First-principles data

Within PBEsol on HSE06 geometries, the Li_Al-H_i complex in aluminium nitride (AlN) (charge 0, spin 1/2, about Cs symmetry, nucleus: Al with 4 N at 1.87 to 1.93 Å and 1 Li at 2.62 Å, 1.93 Å from the atom with the most spin) (remark: the isotropic part lacks core polarization) is found to have a ²⁷Al isotropic hyperfine coupling constant of -16.9 MHz and a ²⁷Al dipolar hyperfine coupling b (A∥ = a_iso + 2b) of 0.97 MHz.